r²SCAN+rVV10 gives a free-standing (011) slab of monoclinic (P21/c) HfO₂ with 8 cation layers (HF coverage of 1 per 37 Å² on each side) (remark: not checked against measurements) a surface energy per unit area (mean of both faces, relative to the crystal and free HF at 0 K) of 0.66 J m-2, an energy with respect to the bulk monoclinic (P21/c) phase and isolated HF at 0 K of 192.4 meV per cation and a ΔE_ads per HF vs. the bare slab (exothermic if negative) of -3.076 eV.

one-shot HSE06 on r²SCAN+rVV10 orbitals and geometries gives a freestanding ZrO₂ membrane with (001) faces and 4 cation layers, derived from the polar oIII polymorph (Pca2_1) (c-axis polarization, per 27 Å² cell: 1 extra OH⁻ on the positive side, 1 extra H⁺ on the negative side) (remark: not checked against measurements) a surface energy per unit area (mean of both faces, relative to the crystal and free H2O at 0 K) of 1.16 J m-2, an energy with respect to the bulk monoclinic (P21/c) phase and isolated H₂O at 0 K of 545.0 meV per cation and a bulk energy difference ΔE, parent phase minus monoclinic (P21/c) phase of 62.4 meV per cation.

PBEsol on r²SCAN+rVV10 geometries predicts that a freestanding Hf₀.₅Zr₀.₅O₂ membrane with (010) faces and 6 cation layers, derived from the polar oIII polymorph (Pca2_1) (polarization along the c axis, alternating Hf/Zr layers, coverage of 4 H₂O per 27 Å² on each surface) (remark: the same calculation in r2SCAN+rVV10 missed its lab check) has a surface energy per unit area (mean of both faces, relative to the crystal and free H2O at 0 K) of -1.04 J m-2 and a ΔE_ads per H₂O vs. the bare slab (exothermic if negative) of -1.181 eV.

HSE06 on r²SCAN+rVV10 geometries gives an isolated TiO₂(112) slab of 6 cation layers cleaved from bulk anatase (I41/amd) (bare slab subjected to a biaxial strain of +2%) (remark: not checked against measurements) a surface energy per unit area (mean of both faces, relative to the equally strained crystal) of 0.80 J m-2 and a magnitude of the vacuum-level step across the film of 0.00 eV.